Q: What does hybrid DFT (HSE06) give for Hg substituting for Al in tetragonal AlPdPt2 [#127] (1/8 substitution) (remark: doubtful: the cells may differ in a second way, such as a distortion that only some of them made, so their differences needn't come from the stated change)?
A: The N(E) within ~0.4 eV of EF is 0.381 states/eV per atom.